DFT results

r2SCAN predicts that Pd4Pt5Al4(100) surface (I4/m, no. 87) (slab: large) has a F adsorption energy (r2SCAN) of -1.058 eV.

r2SCAN predicts that Ta5N6 (P6_3/mcm, no. 193) has a F adsorption energy (r2SCAN) of -2.821 eV.

r2SCAN predicts that Fe7Ga(100) surface (I4/mmm, no. 139) (slab: large) has a F adsorption energy (r2SCAN) of -1.38 eV.

r2SCAN predicts that Zr5Sn3O(10-10) surface (P6_3/mcm, no. 193) (slab: large) has a F adsorption energy (r2SCAN) of -2.418 eV.

r2SCAN gives the (11-21) surface of HoNiAl (P-62m) a F adsorption energy (r2SCAN) of -2.65 eV.

r2SCAN predicts that NiPdSn2(11-1) surface (P2_1/m, no. 11) has a F adsorption energy (r2SCAN) of -0.685 eV.

r2SCAN predicts that Ta2CN (P4/mmm, no. 123) has a F adsorption energy (r2SCAN) of -2.097 eV.

r2SCAN gives the (100) surface of Ba2Ti6O13 (C2/m) a F adsorption energy (r2SCAN) of -3.224 eV.

r2SCAN predicts that the (100) surface of Ni4Nb2O9 (Pbcn) has a F adsorption energy (r2SCAN) of 1.163 eV.

r2SCAN predicts that Zr3Tc2Tl(11-20) surface (P-3m1, no. 164) (slab: large) has a F adsorption energy (r2SCAN) of -2.458 eV.

r2SCAN gives Ti3GeN(010) surface (Cmcm, no. 63) (slab: large) a F adsorption energy (r2SCAN) of -2.811 eV.

r2SCAN gives Zr2Nb2C3(10-17) surface (R-3m, no. 166) (slab: large) a F adsorption energy (r2SCAN) of -2.624 eV.

r2SCAN gives Hf6C5 (C2/m) a F adsorption energy (r2SCAN) of -2.403 eV.

r2SCAN predicts that Hf2Zr8MnSb5(110) surface (I422, no. 97) (slab: large) has a F adsorption energy (r2SCAN) of -2.92 eV.

r2SCAN gives SrCu4Sn2(100) surface (I4/mcm, no. 140) a F adsorption energy (r2SCAN) of -1.467 eV.

r2SCAN gives the (20-1) surface of Hf2Co3Ni4 (C2/m) (slab: large) a F adsorption energy (r2SCAN) of -2.731 eV.

r2SCAN gives Zr2TiN3(10-12) surface (P-3m1, no. 164) a F adsorption energy (r2SCAN) of -2.539 eV.

r2SCAN gives the (10-10) surface of Fe6Ga2B (P-62m) a F adsorption energy (r2SCAN) of -1.123 eV.

r2SCAN predicts that Ti3SiO(010) surface (Cmcm, no. 63) (slab: large) has a F adsorption energy (r2SCAN) of -2.737 eV.

r2SCAN predicts that Zr3O(11-26) surface (R32, no. 155) has a F adsorption energy (r2SCAN) of -3.289 eV.

r2SCAN gives spinel tricobalt tetraselenide(111) surface (Fd-3m, no. 227) a F adsorption energy (r2SCAN) of 1.107 eV.

r2SCAN gives Dy2Fe14Al3(10-11) surface (R-3m, no. 166) a F adsorption energy (r2SCAN) of -2.336 eV.

r2SCAN predicts that Co3Sn4(20-1) surface (C2/m, no. 12) has a F adsorption energy (r2SCAN) of -0.769 eV.

r2SCAN gives TaW4 (I4/m, no. 87) a F adsorption energy (r2SCAN) of -1.879 eV.

r2SCAN predicts that Zr5Sn4(0001) surface (P6_3/mcm, no. 193) (slab: large) has a F adsorption energy (r2SCAN) of -2.726 eV.

r2SCAN gives ordered Hf0.4Ti0.6N(10-110) surface (R-3m, no. 166) (slab: large) a F adsorption energy (r2SCAN) of -2.743 eV.

r2SCAN gives the (0001) surface of ScTaC (P-3m1) a F adsorption energy (r2SCAN) of -3.607 eV.

r2SCAN gives Co4GaGe3(11-20) surface (R3, no. 146) a F adsorption energy (r2SCAN) of -0.513 eV.

r2SCAN gives Ti3Cu4(001) surface (I4/mmm, no. 139) a F adsorption energy (r2SCAN) of -1.481 eV.

r2SCAN gives 312 MAX phase Ti3GeC2(10-10) surface a F adsorption energy (r2SCAN) of -1.84 eV.

r2SCAN predicts that WCo7(0001) surface (P-6m2, no. 187) has a F adsorption energy (r2SCAN) of -1.618 eV.

r2SCAN gives the (10-10) surface of Ce2Ni12P7 (P-6) a F adsorption energy (r2SCAN) of -2.464 eV.